{"formula": "tetragonal CaNi2As2", "sg": "I4/mmm, #139", "xc": "GGA-PBEsol", "ρph(300 K) in the ab plane [micro-ohm cm]": 30.32, "phonon-induced electrical resistivity in the c direction at 300 K [micro-ohm cm]": 14.72, "EPC constant λ": 0.445, "300 K electron mean free path [nm]": 5.902}
{"formula": "tetragonal Ti2TaZrN4", "sg": "I4/mmm, #139", "case": "using the Ti2TaNbN4 cell parameters", "xc": "r²SCAN", "ρph(300 K) in the ab plane [micro-ohm cm]": 26.93, "phonon-induced electrical resistivity in the c direction at 300 K [micro-ohm cm]": 24.65, "EPC constant λ": 1.331, "300 K electron mean free path [nm]": 2.256}